{"compound": "clean Pt(111)", "system": "C atom (in C9H9O3Ru; bonded to 2 H, C and Ru; C-C 1.43 Å, C-Ru 2.18 Å) of the adsorbed product of the step Ru(dmbd)(CO)3 → C9H9O3Ru* + H* (Ru(dmbd)(CO)3 dissociates at a C-H bond of one of the diene's methyls; dmbd = 2,3-dimethylbutadiene), coverage 0.94 per nm²", "method": "RPBE ΔSCF on r2SCAN+rVV10 geometries", "remark": "its lab check passed, but had no case like this; the program warned about the relaxation's electronic state; the product may have lower forms; a charge-transfer final state, so the main line may lie higher", "C 1s core-electron binding energy (CEBE) from EF on a scale anchored to one measured line [eV]": 283.97}
{"compound": "amorphous HfO₂ with 6.7 OH groups/nm²", "system": "C atom (bonded to 3 H and Si; one of 3 alike) of intact adsorbed SiMe3Cl, coverage 0.84 per nm²", "method": "HSE06 ΔSCF on r2SCAN+rVV10 geometries", "remark": "its lab check passed, but had no case like this; one small patch, and a learned potential made the glass", "C 1s binding energy (referenced to the vacuum level of the adsorbate-free surface, calibrated to one measured line) [eV]": 289.24}
{"compound": "O-terminated TiN(111) (1 ML of O on the sites of the next N layer, with H on one third of the O atoms)", "system": "C atom (in C6H18HfN3; bonded to 3 H and N; one of 6 alike) of the adsorbed product of the step O-H* + Hf(NMe2)4 → O-Hf(NMe2)3* + HNMe2, coverage 1.08 per nm²", "method": "PBEsol ΔSCF on r2SCAN+rVV10 geometries", "remark": "its lab check passed, but had no case like this; an idealized termination; the product may have lower forms; the hole is probably overscreened in this small cell", "C 1s core-electron binding energy (CEBE) from EF on a scale anchored to one measured line [eV]": 286.19}
{"compound": "α-cristobalite SiO₂ (101) with silanol number αOH = 4.9 nm⁻² (single silanols)", "system": "C atom (in C6H17HfN2Se; bonded to 3 H and C; one of 2 alike) of the adsorbed product of the step O-Hf(NEtMe)3* + H2Se → O-Hf(NEtMe)2(SeH)* + HNEtMe (earlier: Hf(NEtMe)4 binds at O-H and loses NEtMe as HNEtMe), coverage 0.61 per nm²", "method": "PBEsol ΔSCF on r2SCAN+rVV10 geometries", "remark": "its lab check passed, but had no case like this; the product may have lower forms", "C 1s binding energy (referenced to the vacuum level of the adsorbate-free surface, calibrated to one measured line) [eV]": 289.69}